Calculations on LiPdGaO4 in Imma with r²SCAN + SOC yield a valence spin splitting of 0.00 meV, a valence spin splitting coefficient α of 0.00 eV Å, a conduction spin splitting of 0.00 meV and a conduction spin splitting coefficient α of 0.00 eV Å.

With r²SCAN + SOC, we obtain for ordered Hf0.5Ti0.5NBr in Pmm2 a valence spin splitting of 0.00 meV, a valence spin splitting coefficient α of 0.10 eV Å, a conduction spin splitting of 0.00 meV and a conduction spin splitting coefficient α of 0.05 eV Å.

With r²SCAN + SOC, we obtain for C14H15N3OS2 in P-1 a valence spin splitting of 0.00 meV, a valence spin splitting coefficient α of 0.00 eV Å, a conduction spin splitting of 0.00 meV and a conduction spin splitting coefficient α of 0.00 eV Å.

With r²SCAN + SOC, we obtain for ordered Ba0.5Ca0.5Hf0.5Zr0.5O3 in F-43m a valence spin splitting of 0.00 meV, a conduction split off energy of 0.14 eV and a conduction spin splitting of 0.00 meV.

With r²SCAN + SOC, we obtain for C2H8Li2N8O8 in C2/c a valence spin splitting of 0.00 meV, a valence spin splitting coefficient α of 0.00 eV Å, a conduction spin splitting of 0.00 meV and a conduction spin splitting coefficient α of 0.00 eV Å.

With r²SCAN + SOC, we obtain for C22H24N4O4Zn in P-1 a valence spin splitting of 0.00 meV, a valence spin splitting coefficient α of 0.00 eV Å, a conduction spin splitting of 0.00 meV and a conduction spin splitting coefficient α of 0.00 eV Å.

With r²SCAN + SOC, we obtain for PbGa2I6 in R3 a valence spin splitting of 0.00 meV, a valence spin splitting coefficient α of 0.06 eV Å and a conduction spin splitting of 260 meV.

Calculations on Tl2SrHgBr6 in R3 with r²SCAN + SOC yield a valence spin splitting of 91 meV and a conduction spin splitting of 0.00 meV.

Calculations on Ba2RhPaO6 in Fm-3m with r²SCAN + SOC yield a valence spin splitting of 0.00 meV, a valence spin splitting coefficient α of 0.00 eV Å, a conduction spin splitting of 0.00 meV and a conduction spin splitting coefficient α of 0.00 eV Å.

With r²SCAN + SOC, we obtain for C7H8O3S in P2_12_12_1 a valence spin splitting of 0.00 meV and a conduction spin splitting of 0.00 meV.

With r²SCAN + SOC, we obtain for orthorhombic lithium ditellurite a valence spin splitting of 0.00 meV, a valence spin splitting coefficient α of 0.00 eV Å, a conduction spin splitting of 0.00 meV and a conduction spin splitting coefficient α of 0.00 eV Å.

With r²SCAN + SOC, we obtain for Ag3In(PO4)2 in C2/m a valence spin splitting of 0.00 meV, a valence spin splitting coefficient α of 0.00 eV Å, a conduction spin splitting of 0.00 meV and a conduction spin splitting coefficient α of 0.00 eV Å.

With r²SCAN + SOC, we obtain for Zn2AsCl in I-42d a valence spin splitting of 28 meV and a conduction spin splitting of 0.00 meV.

Calculations on Ag2Zn(CO3)2 in R-3 with r²SCAN + SOC yield a valence spin splitting of 0.00 meV, a valence spin splitting coefficient α of 0.00 eV Å, a conduction spin splitting of 0.00 meV and a conduction spin splitting coefficient α of 0.00 eV Å.

Calculations on Pb2TiGeO6 in P4mm with r²SCAN + SOC yield a valence spin splitting of 0.00 meV and a conduction spin splitting of 0.00 meV.

Calculations on CsRb2Bi2Cl9 in P-3m1 with r²SCAN + SOC yield a valence spin splitting of 0.00 meV, a valence spin splitting coefficient α of 0.00 eV Å, a conduction spin splitting of 0.00 meV and a conduction spin splitting coefficient α of 0.00 eV Å.

Calculations on Cs2PtBrCl5 in I4mm with r²SCAN + SOC yield a valence spin splitting of 2 meV, a valence spin splitting coefficient α of 0.06 eV Å and a conduction spin splitting of 0.00 meV.

With r²SCAN + SOC, we obtain for C12H10BiBr3N2 in P-1 a valence spin splitting of 0.00 meV, a valence spin splitting coefficient α of 0.00 eV Å, a conduction spin splitting of 0.00 meV and a conduction spin splitting coefficient α of 0.00 eV Å.

Calculations on ZrF4·3H2O in P2_1/c with r²SCAN + SOC yield a valence spin splitting of 0.00 meV, a valence spin splitting coefficient α of 0.00 eV Å, a conduction spin splitting of 0.00 meV and a conduction spin splitting coefficient α of 0.00 eV Å.

Calculations on C7H9Cl4Hg2NO in P-1 with r²SCAN + SOC yield a valence spin splitting of 0.00 meV, a valence spin splitting coefficient α of 0.00 eV Å, a conduction spin splitting of 0.00 meV and a conduction spin splitting coefficient α of 0.00 eV Å.

Calculations on Ca3MgPa2N6 in C2/m with r²SCAN + SOC yield a valence spin splitting of 0.00 meV, a valence spin splitting coefficient α of 0.00 eV Å, a conduction spin splitting of 0.00 meV and a conduction spin splitting coefficient α of 0.00 eV Å.

Calculations on CsRb2Bi in Fm-3m with r²SCAN + SOC yield a valence spin splitting of 0.00 meV, a valence spin splitting coefficient α of 0.00 eV Å, a conduction spin splitting of 0.00 meV and a conduction spin splitting coefficient α of 0.00 eV Å.

With r²SCAN + SOC, we obtain for LiPbVO4 in P2_1/m a valence spin splitting of 0.00 meV, a valence spin splitting coefficient α of 0.00 eV Å, a conduction spin splitting of 0.00 meV and a conduction spin splitting coefficient α of 0.00 eV Å.

With r²SCAN + SOC, we obtain for C10H16Cl2N4 in C2/c a valence spin splitting of 0.00 meV, a valence spin splitting coefficient α of 0.00 eV Å, a conduction spin splitting of 0.00 meV and a conduction spin splitting coefficient α of 0.00 eV Å.